Computed values

Q: What does ωB97M-V//ωB97X-D3(BJ) give for the gas-phase dissociation Pt(MeCp)HMe2⁻ (rearranged) → Pt(MeCp)HMe + CH3⁻ (remark: not checked against measurements)?
A: The energy of dissociation at 0 K is 2.38 eV.

Q: What does optB88-vdW on rev-vdW-DF2 geometries give for an ordered monolayer of the amine C6H7N (R-NH2 → RNH2*, R = phenyl) on bare Ta(110) (5.21 molecules per nm², 2 per cell) (remark: not checked against measurements; noisy by about 0.05 eV)?
A: The substrate work function before coating is 4.99 eV.

Q: What does HSE06+D3(BJ) give for interstitial H near the interface of amorphous Al2O3 on monolayer MoS2 (2.4 Å into the amorphous Al2O3 from interface 1, bonded to 1 O at charge +1, bonded to 1 H at charge -1) (remark: one site in one model; the defect moves or rebonds away from this site; its depth differs with its charge; this method missed its lab check)?
A: The U_eff (q = 0) is -3.29 eV.

Task: estimate the r²SCAN+rVV10 result for the band of the antisymmetric C-H stretch of CH3 bonded to Ir (2 modes per cell) at the reacting site after the step GaMe3 → GaMe2* + Me* on bare Ir(111) (1.0 nm² cell) (remark: such values missed their lab check in r2SCAN+rVV10; the product may have lower forms).
Answer: ω_harm (lowest mode of the band) 3085 cm-1 and harmonic frequency ω of the band's highest-frequency mode 3096 cm-1

Task: estimate the DFT-r2SCAN result for an O vacancy with added H and OH near the interface of HfO2/SiO2 on Si(001) (0.1 Å into the amorphous SiO2 from interface 1, the upper (001) face of Si against SiO2) (remark: one site in one model; shallow levels aren't counted; a lower structure may be missing).
Answer: thermodynamically stable charge state across the entire band gap of Si 0.00 e

Task: estimate the DD-r²SCAN result for the Cd_Zr defect in baddeleyite (ZrO2) (net spin 2 μB at charge +2 and 1 μB at charge +1) (remark: the same atoms are lower as another defect; such values missed their lab check).
Answer: energy of the effective phonon mode at charge +2, 1D configuration coordinate for the +2/+1 transition 31 meV, structural relaxation energy of the q = +1 state from the atomic positions of the q = +2 state 1.26 eV, Huang–Rhys factor in charge state +1, starting from the geometry of charge state +2 31, energy of the effective phonon mode at charge +1, 1D configuration coordinate for the +2/+1 transition 35 meV and emission linewidth at 0 K for electron capture by the +2 charge state 0.50 eV

Q: What does HISS give for a-In-Zn-O (In:Zn = 1:1) containing an O_i defect (remark: a learned potential made the glass; not checked against measurements; it may sooner change its charge at most sites; a lower hop is often missed)?
A: The standard deviation over sites of the lowest single-hop barrier (charge 0, the O-O bond passes to another pair of O) is 0.15 eV.

Q: What does TASK on r²SCAN geometries give for heavily doped BP (F-43m) with 1.56% substitution of P by O ([O] = 6.7×10²⁰ cm⁻³) (periodic array of neutral dopants, at the undoped r2SCAN lattice, site symmetry 3m, no spin-orbit coupling) (remark: not checked against measurements)?
A: The percentage contribution of oxygen to the conduction band minimum (CBM) is 1.2 % and the spin splitting at the bottom of the conduction band (E_minority − E_majority) is -0.079 eV.

Task: estimate the DFT-HSE06 result for an N dangling bond (backed by three Ga) near the interface of Al2O3 on GaN(0001) (1.1 Å into the GaN from interface 2, the N face, (000-1), of GaN against Al2O3, total charge 0, reaction: N• + H2 → N-H + H) (remark: one path at one site in one model; the dangling bond's spin starts on another atom; not checked against measurements).
Answer: ΔE(∞), reactants and products each at infinite separation -0.29 eV

Task: estimate the harmonic transition-state theory on rev-vdW-DF2 result for RhCl(CO)2(a) → RhCl(CO)(a) + CO(a) on aluminum-precovered rhodium (111) at 11.9 Al nm⁻² (1.01 nm² cell) (remark: this method missed its lab check on clean surfaces' barriers; the search may have missed a lower arrangement of the layer; may be too fast, as any rise to the separated fragments isn't counted).
Answer: log10 of the reactive uptake coefficient per gas-surface collision at T = 300 °C 0.0

Task: estimate the RPBE-D3(0) on r²SCAN+rVV10 geometries result for a single Cl atom on a freestanding 1H-WSe2 monolayer with one Se vacancy in the top surface (where it lands from below).
Answer: M_tot (spin) 1 μ_B

Q: What does PBEsol on HSE06 geometries give for Sc on Al's site next to a vacancy of N in wurtzite AlN (P63mc) (charge -2, spin 1/2, about C1 symmetry, nucleus: N with 4 Al at 1.86 to 1.97 Å, 3.53 Å from the atom with the most spin)?
A: The ¹⁴N isotropic hyperfine coupling constant is 25.1 MHz, the dipolar hyperfine coupling T of ¹⁴N (A∥ = A_iso + 2T) is 2.17 MHz and the net unpaired spin inside the atomic Voronoi polyhedron is 0.057 electrons.

Task: estimate the ωB97M-V/SMD//B3LYP-D4 result for water-induced splitting of the B(OH)2-OSi(OH)3 cluster (borosilicate glass model) at its B-O linkage in aqueous medium (4 further explicit waters, in pure water, associative path) (remark: this method missed its lab check; the change with temperature is unreliable).
Answer: free energy of activation ΔG_act (80 °C, max. rise from reactants or any prior minimum) 67.8 kJ/mol, base-10 logarithm of the per-bond Eyring rate (s⁻¹) in neat water at 80 °C 2.8, free energy of activation ΔG_act (160 °C, max. rise from reactants or any prior minimum) 85.1 kJ/mol and base-10 logarithm of the per-bond Eyring rate (s⁻¹) in neat water at 160 °C 2.7

Task: estimate the LAK ΔSCF on r²SCAN geometries result for a Si atom (bonded to 3 O at 1.63 to 1.65 Å and 1 Si at 2.41 Å; 1.5 Å from the defect's centre; 3.0 Å into the amorphous SiO2 from the electrode's outer plane) at an O vacancy (3.9 Å into the amorphous SiO2 from the electrode's outer plane) in a stack of sandwich of non-crystalline SiO2 between TaN(001) slabs (oxygen content raised by 4.0 atoms per nm²) (remark: atoms' shifts narrowly missed their lab check; one small model of the interface; the frozen core made Si's shifts 12% too large in test molecules).
Answer: Si 2p core-level shift (CLS) referenced to the same atom in the defect-free cell -0.44 eV

Q: What does r²SCAN+rVV10 give for the reaction 1/2 Cl2(g) → Cl(surface) on initially bare Si(111), with adatoms and rest atoms (2×2), after adsorbing 11.7 Cl per nm² (1.53 nm² cell) (remark: this method missed its lab check on metals; a rebuilt layer, which a real surface needn't reach)?
A: The mean energy of reaction for building up this coverage from zero is -2.38 eV and the mean reaction energy between 10.4 nm⁻² and this coverage is -1.34 eV.

Q: What does r²SCAN with semicore states give for an O atom (bonded to 1 In and 2 Ga at 1.81 to 2.13 Å) in a-InGaZnO (In:Ga:Zn = 1:4:1) (defect-free, quenched sample 4) (remark: such values missed their lab check; a learned potential made the glass)?
A: The C_Q(¹⁷O) is 6.53 MHz.

Task: estimate the transition-state theory on RPBE//r²SCAN+rVV10 result for the etch step (*O)2SiF2 + HCl(g) → (*O)SiClF2 + *OH (HCl breaking the Si-O back bond; once the site has reacted with 1 HF) on a-SiO2 with F at an areal density of 4.1 × 10¹⁴ cm⁻² (at the Si that starts bonded to F at 1.56, F at 1.57, O at 1.60 and O at 1.60 Å, whose 1.60 Å bond breaks, 1.45 nm² cell) (remark: r2SCAN+rVV10 missed its lab check on barriers; one patch of a glass that a learned potential made; one site of one small amorphous model; the surface is metastable, as it has a lower form).
Answer: log10 of the forward rate per vacant site (s⁻¹) from the gas at a reactant partial pressure of 1 Torr and 25 °C -26.0, log10 of the forward rate per vacant site (s⁻¹) from the gas at a reactant partial pressure of 1 Torr and 250 °C -14.0 and log10 of the forward rate per vacant site (s⁻¹) from the gas at a reactant partial pressure of 1 Torr and 600 °C -7.5

Q: What does DFT-r2SCAN give for the Ba_Hf–V_O complex in baddeleyite-type HfO2 (charge 0, on the O site with 3 Hf at 2.04 to 2.14 Å, atom: Ba with 8 O at 2.38 to 3.24 Å, part of the defect)?
A: The ground-state partial charge on barium from Bader analysis is 1.56 e.

Task: estimate the r²SCAN on HSE06 geometries result for the Zr_Al–H_i complex in α-Al2O3 (charge -1, spin 1/2, about C1 symmetry, nucleus: Al with 6 O at 1.83 to 1.98 Å, 3.66 Å from the atom with the most spin).
Answer: aluminum-27 nuclear quadrupole coupling eQV_zz/h -3.06 MHz and net unpaired spin inside the atomic Voronoi polyhedron 0.002 electrons

Q: What does harmonic transition-state theory on rev-vdW-DF2 give for the reaction TiCl4* → TiCl3* + Cl* on Al-terminated γ-TiAl(110) precovered with 8.8 Cl per nm² (1.37 nm² cell) (remark: this method missed its lab check on clean surfaces' barriers; the surface itself rearranges; the layer has a lower arrangement that the search missed; the layer rearranges into a higher form than its reference, and a lower one may exist; the search may have missed a lower arrangement of the layer; may include a further rebuilding of the surface; the layer is metastable; only an estimate, as no saddle converged; may be too fast, as any rise to the separated fragments isn't counted)?
A: The log10 k_fwd (s⁻¹) at 200 °C is -15.5, the log10 k_fwd (s⁻¹) at 300 °C is -10.8 and the log10 k_fwd (s⁻¹) at 400 °C is -7.6.

Task: estimate the r²SCAN+rVV10 result for (Zn, Si)-codoped w-AlN with Zn on 16.7% and Si on 16.7% of cation sites ((0001) film at -1% biaxial strain, one quasi-random Al32Zn8Si8N48 cell, uniform polarization reversal through the layered hexagonal structure) (remark: this method missed its lab check; real films switch at far lower fields).
Answer: Ec (intrinsic, max. path slope, forward) 47.8 MV/cm and theoretical intrinsic coercivity from the steepest slope of the polarization-reversal path, backward 48.7 MV/cm

Task: estimate the LAK on r²SCAN geometries result for an In atom (bonded to 5 O and 1 H; to 6 O without the defect; 2.33 Å from the defect) at an O vacancy holding one H (charge +1; as H on metal; the missing O was bonded to 4 In; nearest metals In at 2.2 Å, In at 2.2 Å, In at 2.4 Å, In at 2.6 Å and In at 3.6 Å) in amorphous In-Ga oxide (In:Ga = 2:1) (remark: such values missed their lab check, which had only other elements; a learned potential made the glass).
Answer: QCC C_Q for In-115 -411 MHz

Q: What does PBE0-D3(BJ)//ωB97X-D3(BJ) give for the gas-phase ion-pair formation e⁻ + YH(NMe2)2 → Y(NMe2)2⁺ + H⁻ + e⁻ (remark: not checked against measurements)?
A: The thermodynamic threshold energy at 0 K is 7.50 eV.

Q: What does ωB97M-V//ωB97X-D3(BJ) give for the gas-phase abstraction ScCp2Cl + CH3 → ScCp2 + CH3Cl (remark: this method missed its lab check on transition metals' reaction enthalpies)?
A: The heat of reaction ΔH at 298 K is 125.6 kJ/mol, the ΔG of reaction at 100 °C and 1 bar is 122.7 kJ/mol, the ΔG of reaction at 200 °C and 1 bar is 123.0 kJ/mol, the ΔG of reaction at 300 °C and 1 bar is 123.6 kJ/mol and the ΔG of reaction at 400 °C and 1 bar is 124.4 kJ/mol.